Calculated properties

Calculations on monoclinic Ga2O3(100)/monoclinic Ba2ZnO3(001) with r2SCAN+rVV10 yield a work of separation (WoS) of 1.15 J/m2, a minimum distance across the interface d_min of 1.89 Å and an interface dipole potential of 2.19 eV. Calculations on a film of Y(0001) on SnO2(100) (rutile structure) with r2SCAN+rVV10 (remark: the interface didn't stay intact; this method failed its lab check) yield an interfacial cleavage energy of 6.03 J/m2, a work of adhesion (limited to the metal's work of cohesion) of 2.42 J/m2 and a θ_c of 0 °. Calculations on cubic HoTl(110)/tetragonal ZnAl2Se4(100) with r2SCAN+rVV10 (remark: this method failed a lab check: work of separation) yield a work of separation (WoS) of 1.19 J/m2. With r2SCAN+rVV10, we obtain for rhombohedral PdCoO2(0001)/rhombohedral NiTiO3(0001) (remark: this method failed a lab check: work of separation) a work of separation (WoS) of 2.86 J/m2. With r2SCAN+rVV10, we obtain for I4/mmm Y2BiO2(001) on I41/amd YSi2(001) a work of separation (WoS) of 2.33 J/m2, a minimum distance across the interface d_min of 3.03 Å and a work function difference (Y2BiO2 minus YSi2) of -0.65 eV. With r2SCAN+rVV10, we obtain for P63/mmc C(0001) on P63/mmc Cr2AlC(0001) a work of separation (WoS) of 1.61 J/m2, a minimum distance across the interface d_min of 2.18 Å and a work function difference (C minus Cr2AlC) of -0.46 eV. With r2SCAN+rVV10, we obtain for Ni(111) on OsO2(101) (rutile structure) an interfacial cleavage energy of 2.59 J/m2, a work of adhesion (limited to the metal's work of cohesion) of 2.59 J/m2, a θ_c of 87 ° and a film–substrate separation of 1.52 Å. Calculations on rhombohedral MoB2(10-11)/rhombohedral PtCoO2(01-12) with r2SCAN+rVV10 yield a work of separation (WoS) of 3.07 J/m2, a minimum distance across the interface d_min of 1.39 Å and a work function difference (MoB2 minus PtCoO2) of 0.15 eV. With r2SCAN+rVV10, we obtain for TaN(10-10) [P-62m]/orthorhombic AuSn4(001) a work of separation (WoS) of 2.36 J/m2, a minimum distance across the interface d_min of 2.32 Å and a work function difference (TaN minus AuSn4) of 0.42 eV. Calculations on a film of Ru(0001) on W2C(101) (ζ-Fe2N structure) with r2SCAN+rVV10 (remark: this method failed its lab check) yield an interfacial cleavage energy of 4.84 J/m2, a work of adhesion (limited to the metal's work of cohesion) of 4.84 J/m2 and a θ_c of 61 °. Calculations on tetragonal ZrO2(101)/orthorhombic CaSO4(100) with r2SCAN+rVV10 yield a work of separation (WoS) of 1.04 J/m2, a minimum distance across the interface d_min of 2.15 Å and an interface dipole potential of -0.24 eV. Calculations on Bi(0001) on MgCO3(10−14) (calcite structure) with r2SCAN+rVV10 (remark: this method failed a lab check: a work of adhesion's change between two substrates) yield an interfacial cleavage energy of 0.26 J/m2, a work of adhesion (limited to the metal's work of cohesion) of 0.26 J/m2 and a θ_c of 99 °. With r2SCAN+rVV10, we obtain for orthorhombic CaCl2(010)/triclinic HfZrO4(110) [baddeleyite (110)] a work of separation (WoS) of 0.94 J/m2, a minimum distance across the interface d_min of 2.27 Å and an interface dipole potential of 0.61 eV. With r2SCAN+rVV10, we obtain for cubic NdHg(110)/hexagonal Y5Si3(10-10) a work of separation (WoS) of 1.93 J/m2, a minimum distance across the interface d_min of 2.66 Å and a work function difference (NdHg minus Y5Si3) of -0.91 eV. With r2SCAN+rVV10, we obtain for tetragonal TiAl(110)/cubic TbHg(110) a work of separation (WoS) of 2.19 J/m2, a minimum distance across the interface d_min of 2.71 Å and a work function difference (TiAl minus TbHg) of 0.47 eV. Calculations on tetragonal SnO2(100)/orthorhombic Cu2MgSiS4(110) with r2SCAN+rVV10 yield a work of separation (WoS) of 0.44 J/m2, a minimum distance across the interface d_min of 2.02 Å and an interface dipole potential of 0.84 eV. With r2SCAN+rVV10, we obtain for orthorhombic CrB4(100)/monoclinic CuAl(001) a work of separation (WoS) of 4.42 J/m2, a minimum distance across the interface d_min of 2.06 Å and a work function difference (CrB4 minus CuAl) of -0.63 eV. With r2SCAN+rVV10, we obtain for tetragonal Cu2HgSiTe4(001)/cubic MgO(100) a work of separation (WoS) of 0.55 J/m2, a minimum distance across the interface d_min of 2.05 Å and an interface dipole potential of 1.03 eV. With r2SCAN+rVV10, we obtain for tetragonal BaNb7O9(001)/cubic TbMg(100) a work of separation (WoS) of 2.40 J/m2, a minimum distance across the interface d_min of 2.26 Å and a work function difference (BaNb7O9 minus TbMg) of 0.22 eV. With r2SCAN+rVV10, we obtain for cubic AlP(100)/tetragonal WO3(001) a work of separation (WoS) of 1.90 J/m2, a minimum distance across the interface d_min of 1.87 Å and an interface dipole potential of 0.45 eV. Calculations on SnSe(010) [Cmcm]/hexagonal InN(11-20) with r2SCAN+rVV10 yield a work of separation (WoS) of 1.26 J/m2, a minimum distance across the interface d_min of 2.28 Å and an interface dipole potential of -0.40 eV. With r2SCAN+rVV10, we obtain for monoclinic InNbO4(010)/tetragonal Zr3GeO8(001) a work of separation (WoS) of 2.37 J/m2, a minimum distance across the interface d_min of 2.22 Å and an interface dipole potential of -0.58 eV. Calculations on monoclinic Pt5Se4(001)/cubic CoSi2(110) with r2SCAN+rVV10 yield a work of separation (WoS) of 2.14 J/m2, a minimum distance across the interface d_min of 2.34 Å and a work function difference (Pt5Se4 minus CoSi2) of 0.28 eV. Calculations on a film of Al(111) on HfSi2(111) (C49 structure) with r2SCAN+rVV10 yield an interfacial cleavage energy of 1.99 J/m2, a work of adhesion (limited to the metal's work of cohesion) of 1.99 J/m2, a θ_c of 21 ° and a film–substrate separation of 1.88 Å. Calculations on cubic MnS(100)/orthorhombic ZnSiN2(010) with r2SCAN+rVV10 yield a work of separation (WoS) of 2.05 J/m2, a minimum distance across the interface d_min of 2.05 Å and an interface dipole potential of -0.81 eV. With r2SCAN+rVV10, we obtain for orthorhombic KNbO3(010)/cubic ZnSe(110) a work of separation (WoS) of 0.80 J/m2, a minimum distance across the interface d_min of 2.06 Å and an interface dipole potential of -1.79 eV. Calculations on C2/m NbAs2(001) on F-43m SiGe(110) with r2SCAN+rVV10 (remark: this method failed a lab check: work of separation) yield a work of separation (WoS) of 2.64 J/m2. With r2SCAN+rVV10, we obtain for P63mc AlN(0001)A on P63/mmc GaS(0001) a work of separation (WoS) of 0.99 J/m2, a minimum distance across the interface d_min of 1.94 Å and an interface dipole potential of -0.32 eV. With r2SCAN+rVV10, we obtain for tetragonal HgCdTe2(100) [zincblende (110)]/cubic Cu3TaTe4(110) a work of separation (WoS) of 0.51 J/m2, a minimum distance across the interface d_min of 2.48 Å and an interface dipole potential of 0.25 eV. With r2SCAN+rVV10, we obtain for tetragonal SrWO4(001)/orthorhombic InPO4(011) a work of separation (WoS) of 1.18 J/m2, a minimum distance across the interface d_min of 2.08 Å and an interface dipole potential of -1.01 eV. Calculations on P-3m1 PtSe2(0001) on P42/mnm TiO2(110) with r2SCAN+rVV10 (remark: this method failed a lab check: work of separation) yield a work of separation (WoS) of 0.32 J/m2. Calculations on tetragonal In(110)/rhombohedral AlF3(10-14) with r2SCAN+rVV10 (remark: this method failed a lab check: work of separation) yield a work of separation (WoS) of 0.18 J/m2.